First-principles data

HSE06+D3(BJ)//r2SCAN+rVV10 gives a single Cu adatom on Si(100)-(2×1), with one F on each dimer atom (including any reaction with the surface) (remark: the same calculation in r2SCAN+rVV10 missed its lab check; an atom lies within the surface; it reacts with the surface, and a lower structure may well be missing) a −E_ads, relative to the free atom (positive for stable adsorption) of 1.87 eV.
rev-vdW-DF2 gives a single Zn_ad on clean Al2O3(0001) (α phase) (non-reacted adsorption configuration) (remark: the same calculation in r2SCAN+rVV10 missed its lab check) a −E_ads, relative to the free atom (positive for stable adsorption) of 0.31 eV.
rev-vdW-DF2 gives a single Rh adatom on monolayer h-BN (unreacted with the surface) (remark: the same calculation in r2SCAN+rVV10 missed its lab check) a −E_ads, relative to the free atom (positive for stable adsorption) of 1.36 eV.
GGA-PBEsol gives Ru/MgO(100) (single adatom, bare surface) (non-reacted adsorption configuration) (remark: the same calculation in r2SCAN+rVV10 missed its lab check) a −E_ads, relative to the free atom (positive for stable adsorption) of 1.68 eV.
GGA-PBEsol predicts that one adsorbed Ru atom on an Mo(110) substrate (non-reacted adsorption configuration) (remark: the same calculation in r2SCAN+rVV10 missed its lab check) has a −E_ads, relative to the free atom (positive for stable adsorption) of 7.20 eV.
r2SCAN+rVV10 predicts that one Ti atom adsorbed on bare β-Mo2N-type tetragonal W2N(001) (non-reacted adsorption configuration) (remark: this method missed its lab check; the slab's magnetism may be an artefact; the surface is metastable, as it has a lower form) has a −E_ads, relative to the free atom (positive for stable adsorption) of 4.74 eV.
GGA-PBEsol predicts that a single Cu adatom on Cu(111) (unreacted with the surface) (remark: the same calculation in r2SCAN+rVV10 missed its lab check) has a −E_ads, relative to the free atom (positive for stable adsorption) of 3.11 eV.
GGA-PBEsol gives Ti/TiN(100) (single adatom, bare surface) (non-reacted adsorption configuration) (remark: the same calculation in r2SCAN+rVV10 missed its lab check) a −E_ads, relative to the free atom (positive for stable adsorption) of 3.44 eV.